Simulation summary

r²SCAN run on NiY5 (#12) finished: largest on-site spin moment (sphere-integrated) = 0.44 μB
r2SCAN with spin–orbit coupling run on Na3GaH2P2O9 (#12) finished: valence-band spin-splitting energy = 0.00 meV, k-linear spin-splitting coefficient of the valence band = 0.00 eV Å, spin-splitting energy ΔE (CB) = 0.00 meV, spin-splitting parameter α of the conduction band = 0.00 eV Å